Calculated properties

CH3NC adsorbed on Cu(111) by rev-vdW-DF2 → shortest adsorbate-to-substrate C–Cu bond distance 1.97 Å, r_max(C–N), adsorbate-internal bonds 1.43 Å, r_max(C–H), adsorbate-internal bonds 1.11 Å
Si36N22C28H54 model of a-SiCN:H at 39 at% H, reaction Si-C + HCl → Si-Cl + H-C of one molecule with one Si-C bond, at a representative 1.85 Å Si–C bond, attacked Si coordinated by 1 H, 1 N and 2 C, leaving C by 1 H and 3 Si at 106°, 110° and 116° to the bond by r2SCAN+rVV10 (remark: this method missed its lab check on reaction energies; the glass is a bond-switching model) → change in Gibbs free energy on reaction at 1 bar per gaseous species and 25 °C 1.46 eV, change in Gibbs free energy on reaction at 1 bar per gaseous species and 400 °C 2.04 eV, change in Gibbs free energy on reaction at 1 bar per gaseous species and 900 °C 2.79 eV
AlN(0001) with 0.75 ML NH2 + 0.25 ML NH3 on the surface Al atoms, reaction Ru(acac)2(CO)2 → Ru(acac)2(CO)* + CO (Ru(acac)2(CO)2 = bis(acetylacetonato)dicarbonylruthenium), 1.00 nm² surface unit cell by r2SCAN+rVV10 (remark: this method missed its lab check on barriers; the polar slab has an unscreened field) → transition-state energy referenced to the reactants at infinite separation 1.36 eV
H2O2 + SiH(GeH3)2(SiH3) → H2O + SiH(GeH3)(SiH3)(OGeH3) (in water), 1 M in pure H2O, no dissociation, no explicit solvent waters by DLPNO-CCSD(T)/CBS//B3LYP-D4 plus ωB97M-V/SMD solvation (remark: checked against only a few measurements) → Δ_rG(25 °C) -412.1 kJ mol⁻¹
c-BN, hydrogen-silicon pair (H_i–Si_B), charge-state-specific ground-state geometry by DD-r2SCAN (remark: not checked against measurements) → relaxation volume of the defect with charge 0 9.5 Å3, slope of the defect formation energy versus biaxial strain in the (001) plane (tensile positive) for charge state 0 -382 meV/%, dE_f/dε for uniaxial stress ∥ [110] (ε > 0 in tension, q = 0, min. over orientations) -220 meV/%, maximum ∂E_form/∂ε over orientations, uniaxial tension along [110] with lateral relaxation, charge state 0 -166 meV/%
aqueous-phase scission of the silicon–oxygen bond in Si(OH)F2-OSiH3 (a molecular model for SiO2) by the H2PO4⁻ ion, associative alternative to the lowest reaction path identified, at 1 M etchant with 3 more explicit waters by ωB97M-V/C-PCM//B3LYP-D4 (remark: this method missed its lab check) → effective activation Gibbs energy at 25 °C (maximum rise above the lowest preceding minimum, reactants included) 43.5 kJ mol⁻¹
reaction Ru(tmm)(CO)3* + O* → Ru(CO)3* + CH2C(CH2)CH2O* on Ru(0001) precovered with 10.1 O per nm², 1.59 nm² cell, tmm: trimethylenemethane by harmonic transition-state theory on r2SCAN+rVV10//rev-vdW-DF2 (remark: the same calculation in rev-vdW-DF2 missed its lab check on clean surfaces' barriers; the barrier may be far too high, as the path may not begin at the reactant's lowest pose; the barrier may be too low, as DFT didn't follow the whole path; DFT didn't follow the whole path; may be too fast, as any rise to the separated fragments isn't counted) → log10 of the forward rate constant in s⁻¹ at 200 °C, per site at unit coverages -12.6, log10 of the forward rate constant in s⁻¹ at 300 °C, per site at unit coverages -8.1, log10 of the forward rate constant in s⁻¹ at 400 °C, per site at unit coverages -5.0
In-Zn-O in the amorphous phase (In:Zn at. ratio 1:1), Zn atom (bonded to 4 O; 3.87 Å from the defect) at an O vacancy (charge +2; the missing O was bonded to 1 In and 3 Zn; nearest metals Zn at 2.0 Å, Zn at 2.2 Å, Zn at 2.5 Å, In at 2.6 Å and Zn at 3.4 Å) by LAK on r2SCAN geometries (remark: such values missed their lab check; a learned potential made the glass) → ⁶⁷Zn quadrupolar coupling constant C_Q 11.5 MHz
Si(100)-(2×1), with one H on each dimer atom, reaction Si-H* + PCl3 → Si-Cl* + PHCl2, 1.18 nm² cell, gas at 10 Pa by transition-state theory on HSE06-D3(BJ)//r2SCAN+rVV10 (remark: r2SCAN+rVV10 missed its lab check on sticking probabilities) → k_B T² d ln k/dT for the reaction from the adsorbed state at 250 °C 1.32 eV, log10 of the forward rate constant from the adsorbed state (s⁻¹) at 250 °C -0.2, log10 of the reverse rate constant in s⁻¹ at 250 °C -6.0, log10 of the reaction probability per surface collision at 250 °C -12.6
clean RuAl(110) slab, Si atom (bonded to 2 H, and to 2 Ru of the surface) of intact adsorbed SiH2, adsorption density 1.00 nm⁻² by r2SCAN+rVV10 (remark: at best metastable, as a reacted form is lower) → Si–H bond length 1.50 Å, d(Si–Ru_surf) 2.39 Å, Δz above the uppermost heavy atom of the adsorbate-free surface 1.9 Å
amorphous InGaZnO4, O atom (neighbours In at 2.07 Å (which has 5 O), In at 2.14 Å (6 O), In at 2.17 Å (6 O)), undefected host, quenched structure no. 8, broadening width 1 eV, energies corrected to reproduce the experimental peak in ZnO by LAK with a full core hole on r2SCAN geometries (remark: such values missed their lab check; a learned potential made the glass) → O K-edge onset energy (σ = 0.25 Mb) 531.22 eV, O K-edge absorption centroid position in the 528–548 eV window 538.11 eV, E_peak (O K-edge XAS, peak 1 of 2) 533.0 eV, energy position of oxygen K-edge XANES peak 2 of 2 537.7 eV
Ta (Im-3m, cubic), isolated [111] nanowire with a diameter of 0.98 nm, made, 12 atoms in one repeat length by RPBE on rescaled r2SCAN geometries (remark: functionals differ widely on its moments) → maximum atomic magnetic moment 0.16 μ_B, min. on-site moment μ_min (negative if antiparallel to μ_max) 0.00 μ_B, net total of the atom-resolved magnetic moments (12-atom cell) 0.99 μ_B